compound	system	theory	remark	result
a Si dangling bond (backed by one Ge, one O and one Si) near the interface of HfO2/SiO2 on Si0.75Ge0.25(001) strained to Si	0.6 Å into the Si0.75Ge0.25 from interface 1, the upper (001) face of Si0.75Ge0.25 against SiO2, total charge 0, reaction: Si• + H2S → Si-SH + H	RPBE	one path at one site in one model; the released atom ends up bonded, not free; not checked against measurements	energy of the initial state relative to the neutral dangling bond alone and H2S in the gas 1.71 eV; energy of the final state relative to the neutral dangling bond alone and H2S in the gas 1.61 eV
a C dangling bond (backed by three C, a C on a Si site of the top layer) near the interface of SiO2 on the polar faces of 4H-SiC (model 4)	0.9 Å into the 4H-SiC from interface 1, the Si face, (0001), of 4H-SiC against SiO2, total charge 0, reaction: C• + H2S → C-SH + H	RPBE	one path at one site in one model; the released atom ends up bonded, not free; not checked against measurements	energy of the initial state relative to the neutral dangling bond alone and H2S in the gas 2.27 eV; energy of the transition state relative to the neutral dangling bond alone and H2S in the gas 3.39 eV; energy of the final state relative to the neutral dangling bond alone and H2S in the gas 1.18 eV